Within optPBE-vdW, SrHfSe3 (P-1) is found to have an average volume per atom of 28.6 Å3/atom. Within PET-OMat-S (machine-learned potential), TiV4W (F-43m) is found to have an aggregate compressional wave velocity VP of 5.390 km/s, a speed of sound (shear waves, polycrystal) of 2.353 km/s and a Debye characteristic temperature from elastic data of 324.5 K. Within DFT-LDA, AuGeSiP3 (Cm) (on the lattice of AgGeSiP3) is found to have a theoretical energy gap of 0.00 eV. HfTaWMo (Pmmm) was studied in HSEsol, where its minimum optical phonon frequency ω_min at the Γ point (imaginary modes negative) equals 117.0 cm-1.